Ca1 Ge1 Ru2 Si1 (space group I4mm, no. 107) | r2SCAN | electronic density of states near the Fermi level (within about 0.4 eV): 0.411 states/eV per atom
Zn2VS4 (space group I-4) | optB88-vdW | E_form: -1.00 eV/atom
yttrium disilicide (space group P6/mmm, no. 191) | PBEsol | electronic density of states near the Fermi level (within about 0.4 eV): 0.520 states/eV per atom
Al1 Nb1 (space group I41/amd, no. 141) | PBEsol | electronic density of states near the Fermi level (within about 0.4 eV): 0.357 states/eV per atom